Computed values

We ran HSE06 on r²SCAN geometries on an O atom (bonded to 2 Ga and 1 Zn; 3.75 Å from the defect) at interstitial H (charge -1; as H on metal; nearest metals In at 1.7 Å, Ga at 3.1 Å, Ga at 3.5 Å, Zn at 3.7 Å and Ga at 3.7 Å) in amorphous InGaZnO<sub>4</sub> with a low mass density of 5.24 g cm⁻³ (remark: such values missed their lab check; a learned potential made the glass; usually not the lowest form at this charge; the sign means little, as η is near 1) and found that its ¹⁷O C_Q is 5.25 MHz.
We ran PBEsol + Boltzmann transport with a constant relaxation time on monoclinic CaPtSi [P2<sub>1</sub>/c, monoclinic] (r2SCAN-relaxed structure, b < a < c) (remark: the same calculation in r2SCAN missed its lab check on Hall coefficients for a constant mean free path; a component's sign depends on the scattering that is assumed) and found that its direction-averaged ordinary low-field Hall coefficient R<sub>H</sub> at 295 K (negative for electrons) is 6.96 ×10⁻¹⁰ m³/C.
We ran r²SCAN+rVV10 on a RhAl/ZrO<sub>2</sub>/RhAl capacitor (polar Pca2_1 (001) film, (110) electrodes, short-circuited) (single-domain film of 8 cation layers, sharp interfaces, RhAl (CsCl structure) strained to the film lattice, P relative to cubic fluorite) (remark: the same calculation in HSE06 missed its lab check) and found that its φ<sub>Bn</sub> at the interface where P points from the electrode into the film is 1.64 eV, its electron barrier height for polarization directed toward the interface is 1.88 eV, its E<sub>F</sub> − E<sub>V</sub> at the interface that the polarisation points away from is 2.77 eV and its Φ<sub>p</sub> (P pointing toward the interface) is 2.53 eV.
We ran ωB97M-V//ωB97X-D3(BJ) on dissociative electron attachment to gas-phase LaF<sub>3</sub> yielding F⁻ and LaF<sub>2</sub> (remark: not checked against measurements) and found that its thermochemical onset at 0 K is 3.40 eV.
We ran transition-state theory on optB88-vdW//r²SCAN+rVV10 on the reaction O-H* + HfCl4 → O-HfCl3* + HCl at a full inhibitor layer of 2,2,6,6-tetramethyl-3,5-heptanedione (enol) (bound by Hthd + OH* → C11H19O2* + H2O; 1.7 per nm²) on amorphous HfO<sub>2</sub> with 6.7 OH/nm² (surface cell area 1.19 nm², p = 10 Pa) (remark: not checked against measurements; a surface atom is drawn up, over an unknown barrier; an unconfirmed saddle; one patch of a glass that a learned potential made; with estimated vibrations) and found that its base-10 logarithm of the per-site net rate in s⁻¹ at 150 °C, assuming no competing reactions is -5.6, its base-10 logarithm of the per-site net rate in s⁻¹ at 250 °C, assuming no competing reactions is -4.7 and its base-10 logarithm of the per-site net rate in s⁻¹ at 350 °C, assuming no competing reactions is -4.1.
We ran RPBE-D3//r²SCAN+rVV10 on RuO<sub>4</sub> on the Si(100)-(2×1):Cl surface, one Cl on every dimer atom (0.85 intact molecules per nm²) (remark: not checked against measurements; at best metastable, as a reacted form is lower in r2SCAN+rVV10; a bond of the surface opens) and found that its adsorption energy, negative when adsorption is favourable is -1.00 eV.
When the S–Ti pair (neutral atoms, isolated) (lowest-energy electronic solution found, head-on encounter, energy as E<sub>CM</sub>) is calculated with scalar-relativistic r²SCAN (remark: not checked against measurements), the closest-approach distance at 300 eV is 0.699 Å, the closest-approach distance at 1000 eV is 0.4567 Å and the closest-approach distance at 3000 eV is 0.2986 Å.
We ran r2SCAN on a substitutional vanadium impurity at the Si site in β-Si<sub>3</sub>N<sub>4</sub> (μ<sub>tot</sub>(q = -1) = 2 μB, μ<sub>tot</sub>(q = -2) = 3 μB) (remark: such energies were too low in their lab check) and found that its vertical photoionization energy for electron emission from charge state -2 is 1.12 eV and its vertical PL energy, valence band hole captured by the defect at q = -2 is 3.86 eV.
When the metal-to-metal interface of bcc W(110) with an interfacial C dose of 12.3 × 10¹⁴ at/cm² (bottom-to-top order, close-packed directions parallel) is calculated with PBEsol + Landauer transport (remark: the same calculation in r2SCAN missed its lab check on sharp joins of pure metals; an idealized interface), the area-normalized resistance is 1.26 fΩ m², the mean electron reflection probability is 52.8 % and the Landauer conductance per unit area is 0.4204 ×10¹⁵ S/m².
We ran PBEsol on cubic Li<sub>2</sub>RhGa [F-43m, cubic] (remark: not checked against measurements) and found that its ρλ at constant λ is 9.46 ×10⁻¹⁶ Ω m².
We ran RPBE on rescaled rev-vdW-DF2 geometries on one fluorine atom incorporated on the iridium sublattice of IrSi at 3.5 Å below the silicon-terminated (011) face (b < a < c setting, F relaxes off-site) (remark: the same calculation in rev-vdW-DF2 missed its lab check on pure metals) and found that its energy to replace one iridium atom with fluorine, referred to gaseous HF less half a molecule of H<sub>2</sub> and to solid iridium is 2.75 eV.
We ran B3LYP-D4/C-PCM with 12 explicit outer waters on aqueous [Ce(NO3)(OH)(H2O)6]⁺ (tricapped trigonal prismatic, doublet, ligand bound by 2 O; ligand, in any protonation state: nitrate) and found that its avg. d(Ce–O_ligand) is 2.809 Å, its mean Ce–O(hydroxido) bond length is 2.361 Å, its average Ce–OH₂ bond length is 2.622 Å, its number of solute–H···OH₂ hydrogen bonds to the outer waters is 11 and its number of HOH···solute hydrogen bonds from the outer waters is 8.
We ran ωB97M-V without VV10//ωB97X-D3(BJ) on gaseous GeF3(NH2) (name: aminotrifluorogermane) (remark: not checked against measurements) and found that its static isotropic electronic polarizability α<sub>iso</sub> is 5.41 Å³.
We ran transition-state theory on rev-vdW-DF2 with r²SCAN+rVV10's prefactor on Au on graphene (one adsorbed atom) (remark: the same calculation in r2SCAN+rVV10 missed its lab check on barriers; only a scale, as the barrier is under 3 kT) and found that its single-path hopping rate in the most favourable direction at 25 °C is 1.7e+11 s⁻¹, its single-path hopping rate in the most favourable direction at 100 °C is 2.1e+11 s⁻¹, its single-path hopping rate in the most favourable direction at 250 °C is 2.9e+11 s⁻¹ and its single-path hopping rate in the most favourable direction at 400 °C is 3.4e+11 s⁻¹.
We ran transition-state theory on rev-vdW-DF2//r²SCAN+rVV10 on the reaction Hf(NMe2)4 → Hf(NMe2)3* + NMe2* (Hf(NMe2)4 = tetrakis(dimethylamido)hafnium) at a full inhibitor layer of aniline (bound by aniline + OH* → C6H6N* + H2O; 4.2 per nm²) on Cu2O(100) with 5.6 bridging OH per nm² (a model of copper's native oxide) (1.43 nm² cell, gas at 10 Pa) (remark: not checked against measurements; from a constrained structure, not a true saddle; the final products' energy is unknown; with estimated vibrations) and found that its base-10 logarithm of the per-site net rate in s⁻¹ at 150 °C, assuming no competing reactions is -65.2, its base-10 logarithm of the per-site net rate in s⁻¹ at 250 °C, assuming no competing reactions is -53.8 and its base-10 logarithm of the per-site net rate in s⁻¹ at 350 °C, assuming no competing reactions is -46.0.
When a Si atom (bonded to 3 O at 1.62 to 1.63 Å and 1 Si at 2.31 Å; 1.5 Å from the defect's centre; 1.0 Å into the amorphous SiO2 from the interface) at an O vacancy (charge 0; 1.7 Å into the amorphous SiO2 from the interface) in a stack of Al<sub>2</sub>O<sub>3</sub> on SiO<sub>2</sub> (both amorphous) is calculated with HSE06 ΔSCF (remark: atoms' shifts narrowly missed their lab check; one small model of the interface; the frozen core made Si's shifts 12% too large in test molecules), the E<sub>B</sub> − ⟨E<sub>B</sub>⟩ for Si 2p (average taken inside the amorphous SiO<sub>2</sub> without the defect) is -1.20 eV.
We ran optB88-vdW//r²SCAN+rVV10 on the reaction EtSH → C2H5S* + H* (EtSH = ethanethiol) on bare Ru(0001) (1.01 nm² cell) (remark: r2SCAN+rVV10 missed its lab check on barriers) and found that its ΔE‡ (from the adsorbed state) is 0.22 eV and its apparent barrier (transition state vs. separated reactants) is -1.38 eV.
When a F interstitial in periclase (MgO) (q = -1, n<sub>def</sub> = 1 × 10²⁰ cm⁻³, no scattering by free carriers) is calculated with PBEsol (partly with r²SCAN force constants) + T-matrix and Boltzmann transport (remark: the same calculation in r2SCAN missed its lab check on dopants that give free carriers; the defect's scattering is probably a little low; may not be converged in the phonon mesh), the κ<sub>lat</sub>(200 K) is 48.0 W m-1 K-1, the κ<sub>lat</sub>(400 K) is 28.1 W m-1 K-1 and the κ<sub>lat</sub>(600 K) is 19.2 W m-1 K-1.
When the reaction C3H9Si* + H2 → C3H10Si + H* at a full inhibitor layer of (diethylamino)trimethylsilane (bound by SiMe3(NEt2) + H* → SiC3H9* + C4H11N; 2.8 per nm²) on amorphous SiO<sub>2</sub> with 4.1 OH/nm² (surface cell area 1.45 nm², p = 10 Pa) is calculated with transition-state theory on HSE06-D3(BJ)//r²SCAN+rVV10 (remark: r2SCAN+rVV10 missed its lab check on layers' densities and losses; one patch of a glass that a learned potential made; the loss may only thin the layer; the slab has a lower form), the base-10 logarithm of the per-site net rate in s⁻¹ at 150 °C, assuming no competing reactions is -26.7, the base-10 logarithm of the per-site net rate in s⁻¹ at 250 °C, assuming no competing reactions is -21.0, the base-10 logarithm of the per-site net rate in s⁻¹ at 350 °C, assuming no competing reactions is -17.2 and the base-10 logarithm of the per-site net rate in s⁻¹ at 450 °C, assuming no competing reactions is -14.4.
We ran HSE06 on r²SCAN geometries on interstitial Cs in a-SiCN:H with 39 at.% H (q = +1 e, Fermi level in mid-gap, arithmetic mean over the global-minimum sites of the cells) (remark: not checked against measurements; the glass is a bond-switching model; the glass settled further in some cells) and found that its solution energy referenced to the isolated Cs atom is -1.39 eV.
When F at a vacancy trap site in hexagonal Ti [P6<sub>3</sub>/mmc, hexagonal] is calculated with r²SCAN+rVV10 on rescaled r²SCAN geometries (remark: not checked against measurements), the base-10 logarithm of the number of vacancies per host atom needed to bind half of the fluorine atoms at 100 °C is -9.4, the base-10 logarithm of the number of vacancies per host atom needed to bind half of the fluorine atoms at 400 °C is -5.6 and the base-10 logarithm of the number of vacancies per host atom needed to bind half of the fluorine atoms at 800 °C is -3.8.
We ran ωB97M-V//ωB97X-D3(BJ) on the gas-phase dissociative electron attachment e⁻ + IrBr3 → IrBr2 + Br⁻ (remark: not checked against measurements) and found that its thermochemical onset at 0 K is -1.41 eV.
When C overlayer of adatoms on Al-terminated Al<sub>3</sub>Ti(110) (1.4 nm² of surface per periodic cell) is calculated with rev-vdW-DF2 (remark: not checked against measurements; the surface itself rearranges; lies above a mixture of thinner and denser layers in rev-vdW-DF2; may be far too high, as forms that rebuild the surface were set aside), the average formation energy per adsorbed species at 8.6 per square nanometre, relative to CH<sub>4</sub> and H<sub>2</sub> in the gas phase is 1.77 eV.
When the gas-phase reaction TaCl5(PH3) → TaCl5 + PH3 is calculated with CCSD(T)//PBE0-D3(BJ) (remark: not checked against measurements), the bond dissociation enthalpy at 298 K is 61.2 kJ mol⁻¹.
We ran PBEsol + Boltzmann transport with a constant mean free path on orthorhombic Lu<sub>3</sub>Ru<sub>2</sub>Ge<sub>3</sub> [Cmcm, orthorhombic] (r²SCAN geometry, a < b < c setting) (remark: the same calculation in r2SCAN missed its lab check; so anisotropic that a polycrystal's value can lie far from the mean) and found that its single-band carrier concentration at 295 K from the absolute value of the mean R<sub>H</sub> is 0.888 ×10²² cm⁻³ and its 295 K Hall mobility per nm of MFP is 2.18 cm²/(V s).
When monoclinic (P21/c) HfO2 with Ti on 6.25% of the cation sites (clamped to the polar phase's (111) plane at -3% biaxial strain, in its own lowest orientation, one quasi-random Hf30Ti2O64 cell) is calculated with r²SCAN+rVV10 (remark: the monoclinic phase is strongly distorted), the average transverse effective charge Z*<sub>T</sub> of Ti is 5.21 e, the average transverse effective charge Z*<sub>T</sub> of Hf is 5.17 e and the average transverse effective charge Z*<sub>T</sub> of O is -2.59 e.
We ran PBE0-D3(BJ) on r²SCAN+rVV10 geometries on the reaction Si-O + H2 → Si-H + H-O of one molecule with one Si-O bond in low-k organosilicate glass (SiCOH) with a 2:3 CH3:Si ratio (Si<sub>27</sub>C<sub>18</sub>O<sub>45</sub>H<sub>54</sub> supercell) (lowest located in a site search for this bond type) (remark: the same calculation in r2SCAN+rVV10 missed its lab check on reaction energies; the glass is a bond-switching model) and found that its ΔE<sub>rxn</sub> (vs. free molecule + empty glass, negative = favourable) is 0.76 eV.
We ran HSE06 on a substitutional Hg impurity at the In site in bixbyite In<sub>2</sub>O<sub>3</sub> (minimum-energy configuration at every charge state) (remark: not checked against measurements) and found that its relaxation volume in charge state 0 is 4.5 Å³.
When Si-Cl scission by OH⁻ (aq., SiH<sub>2</sub>(SiH<sub>3</sub>)-Cl cluster for post-halogen-etch Si) (direct mechanism with no adduct intermediate, 3 additional explicit waters, etchant concentration 1 mol/L) is calculated with PBE0-D3(BJ)/SMD//B3LYP-D4 (remark: this method missed its lab check; no saddle was found, so a constrained structure stands in for it; in ωB97M-V/SMD it lies below a neighboring minimum, so is no barrier from that side), the free-energy barrier from the separated reactants for Si–O bond formation and Si–Cl bond cleavage with hydrogen transfer at 25 °C is 30.0 kJ mol⁻¹.
When MoO2Cl2 adsorbed on a full inhibitor layer of 2,2,6,6-tetramethyl-3,5-heptanedione (enol) (bound by Hthd → C11H19O2* + ½ H2; 1.3 per nm²), less one molecule per cell, on bare (110) face of molybdenum (surface cell area 1.54 nm², p = 10 Pa) is calculated with transition-state theory on optB88-vdW//r²SCAN+rVV10 (remark: not checked against measurements; with estimated vibrations), the log10 of the equilibrium fractional coverage by the intact molecule at 400 °C, ignoring reactions is 0.0.
We ran B3LYP-D4/C-PCM on the first intermediate in the aqueous cleavage of the Si-O bond of SiF3-OSi(OH)2F (a cluster model of SiO2) by HF with H3O⁺ (3 further explicit waters, etchant at 1 mol/L, its parts already together, associative path; at this point: adduct) and found that its Si-O bond distance (bond to the leaving group) is 1.648 Å.
We ran HSE06 on r²SCAN+rVV10 geometries on polar o-Hf<sub>0.5</sub>Zr<sub>0.5</sub>O<sub>2</sub> co-doped on the cation sublattice with Sc (3.12%) and Ta (3.12%) (stress-free, single Hf<sub>15</sub>Zr<sub>15</sub>ScTaO<sub>64</sub> special quasirandom structure, collective polarization reversal through the Pbcm intermediate with oxygen crossing the cation planes) and found that its calculated energy gap (at the transition state) is 5.3 eV.